DFT results

As on Ga's site near the interface of Al2O3 on cation-terminated In0.5Ga0.5As(001), 9.3 Å into the In0.5Ga0.5As from interface 2, the lower cation-terminated (001) face of In0.5Ga0.5As against Al2O3, at a site bonded to 4 As by HSE06 hybrid DFT (remark: one site in one model; this method missed its lab check) => (+2/+1) charge transition level above the VBM of In0.5Ga0.5As 0.14 eV, (+2/+1) charge transition level below the CBM of In0.5Ga0.5As 0.38 eV, Et − Ev (+2/+1), a-Al2O3 2.01 eV, conduction band minimum of amorphous Al2O3 minus the (+2/+1) charge transition level 3.42 eV, (+1/0) charge transition level above the VBM of In0.5Ga0.5As 0.45 eV, (+1/0) charge transition level below the CBM of In0.5Ga0.5As 0.07 eV